Computed values

Task: estimate the TM result for WAlGe (tungsten aluminum germanide) in I4mm, no. 107 (remark: doubtful: it includes the strain energy of another functional's geometry).
Answer: excess enthalpy over a mechanical mixture of I4/mmm WGe₂ and I4/mmm WAl₂ -96.99 meV atom⁻¹

Q: What does r2SCAN meta-GGA give for the (100) surface of V4Ru4Ir5 in I4/m (9.7 Å film)?
A: The mean density of states in a window of roughly ±0.2 eV centred on E_F is 0.964 states/eV per atom.

Q: What does SevenNet-0 (machine-learned potential) give for Ti₂Co₃Ge (titanium cobalt germanide) in P6₃/mmc, no. 194?
A: The bulk modulus B is 193 GPa.

Q: What does HSE12 give for the HgAg₂GeS₂Te₂(110) surface in Fmm2, no. 42 (thickness t = 15.0 Å)?
A: The calculated VBM–CBM gap is 1.46 eV.

Task: estimate the TASK result for Mg on the W site (Mg_W) in scheelite-type WBaO₄ (Mg doping level: 25%).
Answer: calculated largest energy gap near the Fermi level 2.336 eV and calculated energy of the lowest unoccupied state relative to the highest occupied state 1.057 eV

Task: estimate the SOGGA11 result for Pd on the Ru site (Pd_Ru) in RuRh₄Al₅ intermetallic in P4/mmm, no. 123 (substitution level 1/4).
Answer: mean density of states in a window of roughly ±0.4 eV centred on E_F 0.239 states/eV per atom

Q: What does HSE06 hybrid DFT give for a (101̄0) slab of YGa₃Al₂ intermetallic in P3̄m1, no. 164 (thickness t = 3.9 Å)?
A: The calculated VBM–CBM gap is 0.00 eV.

Q: What does r2SCAN meta-GGA give for Y₂Ag₂Mg₃ intermetallic in C2/m, no. 12?
A: The Debye temperature Θ_D from the average sound velocity is 274.1 K.